Computed values

low quartz (SiO2), vanadium-for-Si substitution, charge 0, spin 1/2, about C2 symmetry, nucleus: O with 2 Si at 1.61 to 1.62 Å, 3.55 Å from the atom with the most spin, mean of 2 alike
functional: DD-PBE0 on HSE06 geometries
¹⁷O A_iso: -0.65 MHz
A_dip(¹⁷O) (A∥ = A_iso + 2A_dip): -0.28 MHz
e²qQ/h for ¹⁷O: -5.56 MHz
Voronoi spin population of the atom: 0.000 electrons